Computed values

transition-state theory on HSE06-D3(BJ)//r²SCAN+rVV10 predicts that the reaction CH3S* + H2 → MeSH + H* at a full inhibitor layer of methanethiol (bound by MeSH + OH* → CH3S* + H2O; 4.5 per nm²) on a-Al₂O₃ slab with 7.2 surface OH per nm² (surface cell area 1.11 nm², p = 10 Pa) (remark: r2SCAN+rVV10 missed its lab check on layers' densities and losses; one patch of a glass that a learned potential made; the slab has a lower form) has an Arrhenius activation energy at 250 °C, relative to the adsorbed state of 1.54 eV, a lg(k/s⁻¹) for the reaction starting from the adsorbed state, 250 °C of -4.5, a common logarithm of the rate coefficient for the reverse process (per second) at 250 °C of 3.6, an Arrhenius activation energy for product desorption into the gas phase at 250 °C of 0.61 eV, a common logarithm of k_des in s⁻¹ for the volatile product at 250 °C of 9.9 and a log10 of the reactive sticking coefficient at 250 °C of -17.1.

transition-state theory on r²SCAN+rVV10 gives the reaction O-H* + MoCl5 → O-MoCl4* + HCl at a full inhibitor layer of (dimethylamino)trimethylsilane (bound by SiMe3(NMe2) + H* → SiC3H9* + C2H7N; 2.5 per nm²) on a-HfO₂ slab with 6.7 surface OH per nm² (surface cell area 1.19 nm², p = 10 Pa) (remark: not checked against measurements; from a constrained structure, not a true saddle; one patch of a glass that a learned potential made; with estimated vibrations) an Arrhenius activation energy at 400 °C, relative to the adsorbed state of 0.56 eV, a log10(ν / s⁻¹) of the reaction out of the adsorbed state at 400 °C of 10.7, a lg(k/s⁻¹) for the reaction starting from the adsorbed state, 400 °C of 6.5 and a log10 of the reactive sticking coefficient at 400 °C of -5.6.

transition-state theory on rev-vdW-DF2//r²SCAN+rVV10 predicts that the reaction Ru(tmm)(CO)3 → Ru(tmm)(CO)2* + CO (Ru(tmm)(CO)3 = tricarbonyl(trimethylenemethane)ruthenium) at a full inhibitor layer of (tert-butyl)(dimethylamino)dimethylsilane (bound by SiMe2(tBu)(NMe2) + H* → SiC6H15* + C2H7N; 2.1 per nm²), less one molecule per cell, on a-SiO₂ slab with 4.1 surface OH per nm² (surface cell area 1.45 nm², p = 10 Pa) (remark: not checked against measurements; one patch of a glass that a learned potential made; the slab has a lower form; with estimated vibrations) has an Arrhenius activation energy at 250 °C, relative to the adsorbed state of 1.77 eV, a lg(k/s⁻¹) for the reaction starting from the adsorbed state, 250 °C of -5.1, a common logarithm of the rate coefficient for the reverse process (per second) at 250 °C of 11.0 and a log10 of the reactive sticking coefficient at 250 °C of -18.4.

transition-state theory on rev-vdW-DF2//r²SCAN+rVV10 predicts that the reaction N-H* + HfCp(NMe2)3 → N-Hf(C5H5)(NMe2)2* + HNMe2 (HfCp(NMe2)3 = (cyclopentadienyl)tris(dimethylamido)hafnium) at a full inhibitor layer of 2,2,6,6-tetramethyl-3,5-heptanedione (enol) (bound by Hthd + NH2* → C11H19O2* + NH3; 1.7 per nm²) on amorphous Si3N4 with 4.3 NH2 and 4.3 NH per nm² (1.16 nm² cell, gas at 10 Pa) (remark: not checked against measurements; from a constrained structure, not a true saddle; its edge-sharing tetrahedra may be unusually reactive; one patch of a glass that a learned potential made; the slab has a lower form; with estimated vibrations) has an Arrhenius activation energy at 250 °C, relative to the adsorbed state of 7.44 eV, a lg(k/s⁻¹) for the reaction starting from the adsorbed state, 250 °C of -60.7 and a log10 of the reactive sticking coefficient at 250 °C of -74.4.

transition-state theory on rev-vdW-DF2//r²SCAN+rVV10 predicts that the reaction [C4H4N]* + Ru(EtCp)2 → EtCp* + [C4H4N]Ru(EtCp)* (Ru(EtCp)2 = bis(ethylcyclopentadienyl)ruthenium) at a full inhibitor layer of pyrrole (bound by pyrrole → C4H4N* + ½ H2; 3.9 per nm²) on bare TiN(100) (1.78 nm² cell, gas at 10 Pa) (remark: not checked against measurements; from a constrained structure, not a true saddle; the constraint may raise the top; with estimated vibrations) has an Arrhenius activation energy at 250 °C, relative to the adsorbed state of 2.51 eV, a lg(k/s⁻¹) for the reaction starting from the adsorbed state, 250 °C of -10.7, a common logarithm of the rate coefficient for the reverse process (per second) at 250 °C of 8.3 and a log10 of forward reaction events per site per second at 250 °C, disregarding the reverse reaction of -21.9.

transition-state theory on optB88-vdW//r²SCAN+rVV10 predicts that the reaction Hf(MeCp)2Me(OMe) → C14H19HfO* + H* (by C-H scission; Hf(MeCp)2Me(OMe) = methoxo(methyl)bis(methylcyclopentadienyl)hafnium) at a full inhibitor layer of acetylacetone (enol) (bound by Hacac → C5H7O2* + ½ H2; 2.7 per nm²) on bare (110) face of tungsten (surface cell area 1.48 nm², p = 10 Pa) (remark: not checked against measurements; an unconfirmed saddle; with estimated vibrations) has an Arrhenius activation energy at 250 °C, relative to the adsorbed state of 1.72 eV, a lg(k/s⁻¹) for the reaction starting from the adsorbed state, 250 °C of -5.9, a common logarithm of the rate coefficient for the reverse process (per second) at 250 °C of 5.7 and a log10 of the reactive sticking coefficient at 250 °C of -16.3.

transition-state theory on rev-vdW-DF2//r²SCAN+rVV10 predicts that the reaction RuO4 → RuO3* + O* at a full inhibitor layer of pivalic acid (bound by tBuCOOH → C5H9O2* + ½ H2; 3.8 per nm²) on bare Ru(0001) (1.57 nm² cell, gas at 10 Pa) (remark: not checked against measurements; from a constrained structure, not a true saddle; its electronic state is in doubt; the inhibitors move aside, over an unknown barrier; with estimated vibrations) has an Arrhenius activation energy at 250 °C, relative to the adsorbed state of 0.08 eV, a lg(k/s⁻¹) for the reaction starting from the adsorbed state, 250 °C of 12.4, a common logarithm of the rate coefficient for the reverse process (per second) at 250 °C of 4.0 and a log10 of the reactive sticking coefficient at 250 °C of 0.0.

transition-state theory on optB88-vdW//r²SCAN+rVV10 gives the reaction Ru(tmm)(CO)3 → Ru(tmm)(CO)2* + CO* (Ru(tmm)(CO)3 = tricarbonyl(trimethylenemethane)ruthenium) at a full inhibitor layer of acetylacetone (enol) (bound by Hacac → C5H7O2* + ½ H2; 2.7 per nm²) on bare (111) face of copper (surface cell area 1.48 nm², p = 10 Pa) (remark: not checked against measurements; from a constrained structure, not a true saddle; the inhibitors move aside, over an unknown barrier; the top may be a constrained point on the way into the layer; with estimated vibrations) an Arrhenius activation energy at 250 °C, relative to the adsorbed state of 0.94 eV, a lg(k/s⁻¹) for the reaction starting from the adsorbed state, 250 °C of 3.0, a common logarithm of the rate coefficient for the reverse process (per second) at 250 °C of 2.8 and a log10 of forward reaction events per site per second at 250 °C, disregarding the reverse reaction of -6.7.